reaction TaH(CH$_{3}$)$_{3}$Cl* + H* → Ta(CH$_{3}$)$_{3}$Cl* + H$_{2}$* on Al-terminated Al$_{3}$Ta(110) | rev-vdW-DF2 (remark: this method puts whole depositions too far uphill) | surface reaction energy ΔE, each adsorbate in its own cell 0.01 eV
4H-SiC, Ta$_{i}$ center, net magnetization 0 μB (q = +3), 1 μB (q = +2) | r2SCAN meta-GGA (remark: such values missed their lab check) | E$_{rel}$ (q = +3, from the q = +2 geometry) 0.39 eV | Huang–Rhys factor on the q = +3 potential energy surface, starting from the q = +2 structure 12 | ħω_eff, charge state q = +3, along the +3/+2 configuration coordinate 28 meV | E$_{rel}$ (q = +2, from the q = +3 geometry) 0.42 eV | Huang–Rhys factor on the q = +2 potential energy surface, starting from the q = +3 structure 12 | ħω_eff, charge state q = +2, along the +3/+2 configuration coordinate 29 meV
β-Si$_{3}$N$_{4}$ [P6$_{3}$/m, #176], Pd$_{Si}$ center, net magnetization 1 μB (q = +1), 2 μB (q = 0) | DD-r2SCAN + one-dimensional multiphonon theory with HSE06 coupling (remark: the spin is unsure; such values missed their lab check badly, and real capture can be far faster) | direct multiphonon-emission cross section for valence-band hole capture at 300 K, q = 0 5.6e-15 cm²
AuAl [P2$_{1}$/m, #11], 0.2 at% Au above stoichiometry, axes chosen so that β = 92° | r2SCAN + dilute-defect thermodynamics (remark: this method missed its lab check on diffusion in compounds) | effective Arrhenius activation energy at 300 °C for vacancy-mechanism diffusion along [010] via V_Al, vacancy formation included 0.92 eV | effective activation energy for diffusion via Au interstitials along the b axis at 300 °C (formation + migration) 1.73 eV